[HSE12s] Ir2NiO6 (P4_2/mnm), (001) face, d_slab = 4.6 Å (remark: doubtful): ionization energy = 6.09 eV
[r2SCAN meta-GGA] SnHg3Se4 (Pmn21), (010) surface, 15.0 Å film: ionization energy = 4.84 eV
[HSE06 hybrid DFT] Cs3BP2 (C2/c), (110) face, d_slab = 19.8 Å: ionization energy = 2.74 eV
[r2SCAN+rVV10] TlHCl2 (P21/m), sheet, 3 layers: ionization energy = 7.04 eV
[HSEsol] monoclinic NaSbS2 (C2/c), (001) surface, 14.2 Å film: ionization energy = 5.13 eV
[r2SCAN meta-GGA] Ba2AgAuAs2 (P-6m2), (11-20) face, d_slab = 4.5 Å: ionization energy = 3.28 eV
[r2SCAN meta-GGA] Cd3Hg2S3Se2 (C2), (100) face, d_slab = 4.7 Å: ionization energy = 6.02 eV
[r2SCAN+rVV10] InGaPSb (Pmm2), (100) face, d_slab = 14.7 Å: ionization energy = 4.64 eV